compound	symmetry	case	theory	defect's formation energy in mid-gap, under the growth that favours it [eV]
ordered MgGe$_{0.5}$Si$_{0.5}$N$_{2}$	Pmn2$_{1}$	Ru-for-Si substitution	the study of a defect (r2SCAN, against HSE06's band edges)	4.20